Compound; Space group; Functional; net magnetization [μ_B/atom]
Na9CeSi4S12; C2; DFT (r2SCAN); 0.0
UPb3Li2S6; C2/m; DFT (r2SCAN); 0.0
CrHg3O2F6; R-3m; r2SCAN+U+rVV10; 0.2
Ni6Y12Te; Im-3; DFT (r2SCAN); 0.0
eta-Fe3Nb3N; -; DFT (r2SCAN); 1.0
MoMnN2; Pbcm; DFT (r2SCAN); 0.0
Sn3V2Ti4C3; C2/c; DFT (r2SCAN); 0.0
Al2Ir2NiFeTi2; P-4m2; DFT (r2SCAN); 0.0